When alpha-beryllium oxide is calculated with HSE06, the calculated direct band gap is 9.58 eV. Measurements on BeO (P63mc) find a band gap of 10.6 eV.
We ran HSE06 on LuBiS₃ in R3c and found that its calculated direct band gap is 2.69 eV, its calculated Eg (with SOC) is 1.64 eV, its density is 6.19 g cm⁻³ and its energy relative to the most stable decomposition products is 27 meV atom⁻¹.